formula	space group	theory	work function [eV]
SmCuP$_{2}$(114) surface	I4/mmm	r2SCAN	4.05
SnSiTe$_{3}$(10-13) surface	P-31m	r²SCAN+rVV10	5.04